First-principles data

r2SCAN meta-GGA predicts that diffusion of the Si self-interstitial along the Σ11 (113)[1-10] symmetric tilt grain boundary in fluorite CoSi2 (remark: not checked against measurements; the defect's lowest form includes an antisite, and might come apart) has a segregation energy from the same defect in bulk CoSi2 (negative if bound) of 0.11 eV.
r2SCAN meta-GGA gives diffusion of the interstitial C along the coincidence interface of Si-terminated CoSi2(111) with bcc Ta(110) (5:8 surface cells in registry, relative rotation 24.7°, tantalum strained by 0.5% and -1.5%) (remark: this method missed its lab check; an idealized interface; the defect probably lies lower away from the interface; the defect's lowest form includes an antisite, and might come apart; some host atoms leave their sites in the lowest form) a segregation energy from the same defect in bulk CoSi2 (negative if bound) of -3.02 eV.